Simulation summary

r²SCAN shifted to the HSE06 gap + SOC predicts that hexagonal AcTeF (P6<sub>3</sub>/mmc, no. 194) has a calculated absorption onset relative to the band gap of 0.23 eV, a direct absorption onset at α = 10 μm⁻¹ of 3.24 eV, a direct absorption coefficient at 589 nm of 1.5 per μm and a theoretical maximum power conversion efficiency of a 0.5 μm thick solar cell from direct absorption of 20.1 %. DFT (r2SCAN) predicts that orthorhombic Ca<sub>5</sub>Sr<sub>7</sub>Ba (Imm2, no. 44) has a Ba 5p electron count per atom (filled states) of 6.0 and an E<sub>F</sub>-referenced center of mass of the occupied Ba 5p partial DOS of -15.09 eV. DFT (r2SCAN) predicts that orthorhombic ZrPb<sub>2</sub>F<sub>8</sub> (Pnma, no. 62) has a conduction-band effective mass of 3.90 m_0. DFT (r2SCAN) gives orthorhombic Ag<sub>2</sub>Mg<sub>5</sub>Y (Immm, no. 71) an average Bader volume of Y of 19.9 Å³, an average Bader volume of Mg of 12.0 Å³ and an average Bader volume of Ag of 46.8 Å³. r²SCAN shifted to the HSE06 gap predicts that rhombohedral Ru<sub>3</sub>Ta<sub>2</sub>Si<sub>2</sub> (R3m, no. 160) has a calculated absorption onset relative to the band gap of 0.82 eV, a direct absorption onset at α = 10 μm⁻¹ of 2.15 eV, a direct absorption coefficient at 589 nm of 7.9 per μm and a theoretical maximum power conversion efficiency of a 0.5 μm thick solar cell from direct absorption of 11.5 %. DFT (r2SCAN) predicts that TaCo4Rh (F-43m) has a net magnetization of 1.14 T and a spin polarisation at the Fermi level of -51 %. r²SCAN+rVV10 gives triclinic MgH<sub>2</sub>F<sub>14</sub>As<sub>2</sub> (P-1, no. 2) a formation energy from the elements of -2.42 eV per atom. r²SCAN+rVV10 gives KYHgSe3 (Cmcm) a m*<sub>DOS</sub> (electrons) of 0.25 m_0, an effective conduction band density of states (300 K) of 3.2e+18 per cm³, a ΔE to next CB of 0.92 eV, a hole effective mass m<sub>p</sub>* of 0.73 m_0, a density-of-states mass m<sub>d</sub>* for holes of 1.0 m_0 and an effective valence band density of states (300 K) of 2.6e+19 per cm³.